Computed values

r²SCAN run on alpha-Al2O3 [R-3c], Re on Al's site, net spin 1 μB at charge -1 and 0 μB at charge -2 finished: offset ΔQ of the potential energy curve minima for charge states -1 and -2 = 1.57 amu^½ Å, peak atomic displacement for the -1/-2 charge-state pair = 0.12 Å
r²SCAN run on amorphous In-Zn oxide (In:Zn = 1:2), In atom (bonded to 6 O; 3.75 Å from the defect) at interstitial H (charge -1; as H on metal; nearest metals Zn at 1.6 Å, In at 1.8 Å, Zn at 2.4 Å, Zn at 2.9 Å and Zn at 3.1 Å) (remark: such values missed their lab check, which had only other elements; a learned potential made the glass; usually not the lowest form at this charge; the sign means little, as η is near 1) finished: ¹¹⁵In NMR quadrupolar coupling parameter C_Q = 123 MHz, EFG asymmetry parameter η = 0.95
r2SCAN+rVV10 run on Al:ZrO2 in the antipolar Pbca phase with 12.5% cation-site substitution and compensating vacancies on 3.12% of the O sublattice, dopants filling adjacent polar-phase (010) cation planes in turn, σ = 0, Zr28Al4O62 supercell finished: effective coordination number around Al = 5.1, mean bond length around Al = 1.898 Å, effective coordination number around Zr = 6.6, mean bond length around Zr = 2.139 Å, effective coordination number around O = 3.2, mean bond length around O = 2.099 Å
r2SCAN on HSE06 geometries run on HZO [Pc, No. 7], pair made of a La-for-Hf substitution and a La-for-Zr substitution, polar orthorhombic phase, Hf and Zr in alternate (001) planes, charge -1, spin 1/2, about C1 symmetry, nucleus: Hf with 7 O at 2.11 to 2.15 Å, 2.14 Å from the atom with the most spin (remark: this charge is never the stable one; the defect's images may have set the spin's place; the isotropic part lacks core polarization) finished: ¹⁷⁷Hf Fermi contact hyperfine interaction = -16.1 MHz, axial part (A∥ − A_iso)/2 of the ¹⁷⁷Hf hyperfine tensor = -0.45 MHz
ωB97X-D3(BJ) run on gas-phase protolysis Ru(CH3)Cp(CO)2 + N2H4 → Ru(NH2NH)(CH3)(CO)2 + CpH finished: entropy of activation at 298 K with respect to the free reactants (singlet channel, 1 bar standard state) = -176.0 J/(mol K), vibrational zero-point component of Δ‡H on the singlet PES referenced to the separated reactants = -8.6 kJ/mol
LAK with a full core hole on r2SCAN geometries run on amorphous Ga-Zn oxide (Ga:Zn = 1:5), O atom (neighbours Ga at 1.87 Å (which has 5 O), Zn at 1.91 Å (4 O), Zn at 1.96 Å (4 O)), defect-free, quenched sample 1, 1 eV broadening, energy scale calibrated to ZnO's measured peak (remark: such values missed their lab check; a learned potential made the glass) finished: O K-edge absorption onset at a cross section of 0.25 Mb = 532.16 eV, O K-edge XAS intensity-weighted average energy (IWAE, 528–548 eV) = 538.57 eV, oxygen K-edge absorption peak energy (1st of 2 peaks) = 534.6 eV, energy of the 2nd of 2 maxima in the oxygen K-edge X-ray absorption spectrum = 545.9 eV
LAK on r2SCAN geometries run on amorphous indium-gallium oxide (1:5 In:Ga), O atom (bonded to 3 Ga; 2.76 Å from the defect) at an O vacancy holding one H (charge +1; as H on metal; the missing O was bonded to 3 Ga; nearest metals Ga at 2.0 Å, Ga at 2.1 Å, Ga at 2.2 Å, In at 3.5 Å and In at 3.7 Å) (remark: such values missed their lab check; a learned potential made the glass) finished: ¹⁷O C_Q = 4.41 MHz
ωB97M-V/SMD//B3LYP-D4 run on the aqueous cleavage of the Ge-O bond of Ge(OH)3-OGe(OH)3 (a cluster model of GeO2) by HF2⁻, 6 further explicit waters, etchant at 1 mol/L, associative path (remark: this method missed its lab check) finished: reactant-complex free energy at 25 °C, referenced to the free reactants = 14.6 kJ/mol, Gibbs free energy of the first transition state (Ge-F bond formation) relative to the separated reactants at 25 °C = 21.9 kJ/mol, Gibbs free energy at 25 °C of adduct intermediate Int1 referenced to the infinitely separated reactants = 2.9 kJ/mol, ΔG‡(TS2, H transfer) measured from the separated reactants at 25 °C = 16.8 kJ/mol, relative free energy at 25 °C of the adduct formed as the second intermediate, with the sum of the isolated reactants set to zero = 14.8 kJ/mol, ΔGPC relative to isolated reactants (T = 25 °C) = -22.3 kJ/mol
PBEsol on HSE06 geometries run on hexagonal gallium(III) nitride, pair made of a Be-for-Ga substitution and a Ga vacancy, charge -2, spin 1, about C1 symmetry, nucleus: N with 3 Ga at 1.92 to 1.93 Å, 3.63 Å from the atom with the most spin finished: ¹⁴N Fermi contact hyperfine constant = 11.7 MHz, ¹⁴N anisotropic hyperfine constant b (A∥ = a + 2b) = 14.1 MHz, ¹⁴N nuclear quadrupole coupling constant = 2.19 MHz, atomic spin population (Voronoi partitioning) = 0.621 electrons
r2SCAN+rVV10 run on initially bare Ag(111), after adsorbing 1.2 N per nm², 0.86 nm² cell (remark: from a provisional projection) finished: average N-Ag ICOHP for added N at an fcc hollow site bonded to 3 Ag = -2.75 eV, average N-Ag bond order (ICOBI) for added N at an fcc hollow site bonded to 3 Ag = 0.44
r²SCAN run on bixbyite indium sesquioxide, pair made of a Ga-for-In substitution and a N-for-O substitution, lowest-energy structure taken separately for each charge (remark: not checked against measurements) finished: V_rel (q = -1, EF = VBM) = -5.2 Å3, V_rel (q = -1, EF = CBM) = -10.6 Å3, (dE_f/dε_∥)_min over orientations, (001) biaxial strain, tension positive, q = -1, EF = E_VBM = 52 meV/%, max. slope of formation energy vs. (001) biaxial tensile strain across orientational variants of the defect, q = -1, EF = VBM = 58 meV/%, dE_f/dε for uniaxial stress ∥ [110] (ε > 0 in tension, q = -1, EF = E_VBM, min. over orientations) = 9 meV/%, max. dE_f/dε over orientations (uniaxial stress ∥ [110], tensile ε > 0, q = -1, EF = E_VBM) = 28 meV/%
r2SCAN on r2SCAN+rVV10 geometries run on hydroxylated hexagonal La2O3(0001), with 10.0 OH per nm², O atom (bonded to H and C, and to La of the surface; donating an H bond to O) of intact adsorbed acetylacetone (enol), coverage 0.83 per nm² (remark: one of several forms of this termination; the surface is metastable, as it has a lower form; at best metastable, as a reacted form is lower; a bond of the surface opens; a little less sure, as it converged slowly) finished: Bader atomic charge q(O) in the core-hole final state, hole charge counted = -0.77 e, screening electrons gained by the adsorbate with the core hole (Bader count, which overstates charge transfer) = 0.23
r2SCAN molecular dynamics run on Si(100)-(2×1) surface with all dimers doubly occupied by F (one per dimer atom), one impact of a neutral 50 eV Ar atom, incidence at 55° to the normal, projectile path 1.84 Å from F raised 1.5 Å above the top and 1.23 Å from F raised 1.5 Å above the top, 0 K slab, depths from the highest atom of the host, negative above it (remark: one trajectory, not a mean) finished: projectile depth at 421.3 fs = -4.05 Å
GGA-PBEsol run on cobalt substituted for silicon at the (011) twin boundary in MnP-structured NiSi, 1.51 solute atoms/nm² (remark: the solute's site lies off the boundary plane) finished: magnetic moment of the Co solute = 1.59 Bohr magnetons
DFT-LDA run on monoclinic-phase Hf0.5Zr0.5O2 (P21/c) with 1.56% of anion sites occupied by S, zero pressure, one Hf16Zr16O63S SQS (remark: not checked against measurements) finished: calculated VBM–CBM gap (counting any defect levels) = 3.0 eV
RPBE on rescaled r2SCAN geometries run on cubic platinum dialuminide [Fm-3m, No. 225], freestanding (100) thin film (t = 0.79 nm), atomic layers: 5, termination: Al on both faces (remark: not checked against measurements) finished: per-atom excess energy E_exc vs. bulk (0 K, extra atoms vs. Al metal) = 0.338 eV atom⁻¹, excess energy per unit nominal surface area at 0 K with metallic aluminum as the reference for surplus atoms = 1.21 J/m^2
r²SCAN run on Nb at the Cu(111)/TaN(0001) coincidence interface with Ta-terminated WC-type TaN, substitutional at the most loosely packed Cu site, 0.66 nm² per solute, 4:3 supercell matching, rotation 30°, in-plane strain in TaN of -0.6% and -0.6% (remark: not checked against measurements; an idealized interface, with no sites tried inside the TaN) finished: segregation energy relative to a substitutional site in bulk Cu (negative = favorable segregation) = -0.77 eV
r²SCAN run on m-hafnium dioxide, pair made of a Si-for-Hf substitution and a W-for-Hf substitution, net magnetization 2 μB (q = 0), 1 μB (q = -1), metastable geometry for q = -1 (remark: such energies were too low in their lab check) finished: vertical defect-to-conduction-band transition energy, initial charge -1 = 1.37 eV
RPBE run on 2H-molybdenum(IV) sulfide [P63/mmc, No. 194], pair made of a Re-for-Mo substitution and H in an interstitial position, 2H polytype, at the measured lattice, charge 0, Cs symmetry, local vibrational mode: the 2nd highest of 3, a bend or wag of H across its bond to S finished: harm. freq. = 800 cm^-1
r²SCAN run on hexagonal molybdenum monocarbide [P-6m2, No. 187], Na diffusion by exchange with a vacancy, substitutional on the Mo site, paired with V_Mo (remark: not checked against measurements; activation energies built on it missed their lab check) finished: migration barrier within the (001) plane = 3.39 eV, Em (3D), upper bound = 3.76 eV, highest saddle-point energy for solute jumps, relative to the most stable solute–vacancy pair = 1.22 eV
HSE06-D3(BJ)//r2SCAN+rVV10 run on β-Si3N4(0001) with 6.0 × 10¹⁴ Cl/cm² and 6.0 × 10¹⁴ NH/cm², etch step (*N)2(*NH)SiCl + HF(g) + HF(g) → (*N)(*NH)SiClF + *NH + HF(g) (HF breaking the Si-N back bond (to *N), with a second HF as the proton's relay), simulation box with 1.50 nm² in-plane area (remark: r2SCAN+rVV10 missed its lab check on barriers; a higher saddle may lie on the way; the saddle covers only a later part of the step) finished: activation energy from the adsorbed state = 2.26 eV, barrier height relative to the separated reactants = 1.74 eV
PBE0-D3(BJ)//ωB97X-D3(BJ) run on gaseous Ta(O)Me, name: methyloxotantalum (remark: not checked against measurements; lacks much of the ion's spin-orbit lowering) finished: EA_ad = 1.17 eV
r2SCAN on r2SCAN+rVV10 geometries run on Co(0001) (clean surface), Ga atom (bonded to 3 C, and to 3 Co of the surface) of intact adsorbed GaEt3, surface concentration Γ = 1.19 nm⁻² (remark: at best metastable, as a reacted form is lower) finished: ground-state Bader charge of Ga = 0.97 e, Bader atomic charge q(Ga) in the core-hole final state, hole charge counted = 1.02 e, screening electrons gained by the adsorbate with the core hole (Bader count, which overstates charge transfer) = 0.82
RPBE on rescaled r2SCAN geometries run on orthorhombic titanium disilicide [Cmcm, No. 63], Br at a vacancy trap on the Ti sublattice, Br neighboring 8 Si, incl. Ti vacancy formation, μ_Br from HBr with H2 as product, μ_Ti from pure Ti (remark: not checked against measurements) finished: E_sol (no ZPE) = 7.31 eV, ΔE_sol (with r2SCAN ZPE correction) = 7.32 eV